Simulation summary

Crystal & Space group & Case & Theory & Remark & Result \\
\hline
nickel silicide (Ni2Si) & Pnma, no. 62 & Co2Si-type structure, axes b < a < c, in tension along [100], other stresses relaxed & r2SCAN & - & lowest phonon frequency at 6.2% tensile strain (small-supercell wavevectors, translational modes excluded, negative if imaginary) 2.46 THz \\
sinoite (Si2N2O) & - & carbon–carbon complex (C(N)–C(N)), charge 0, spin 1, about C1 symmetry & r2SCAN on HSE06 geometries & such values missed their lab check; not corrected for spin contamination & spin-spin contribution to the zero-field splitting D 3132 MHz; magnitude of the spin-spin contribution to the fine-structure parameter E 499 MHz \\
amorphous GaZnO_x (Ga/Zn = 2/1) & - & O atom (neighbours Zn at 1.92 Å (which has 4 O), Zn at 2.00 Å (4 O), Ga at 2.04 Å (5 O), Ga at 2.05 Å (5 O); 3.74 Å from the defect) at interstitial H (charge -1; as H on metal; nearest metals Ga at 1.5 Å, Ga at 2.6 Å, Ga at 2.8 Å, Ga at 3.1 Å and Zn at 3.1 Å) & LAK on r2SCAN geometries & such values missed their lab check; a learned potential made the glass; usually not the lowest form at this charge; includes a lasting rearrangement of the glass & C_Q(¹⁷O) -2.03 MHz; EFG asymmetry parameter η 0.77 \\
OsAl & Pm-3m & Cd on Al's site & r2SCAN & not checked against measurements & Cd impurity formation energy, referenced to bulk Cd and bulk Al 3.54 eV \\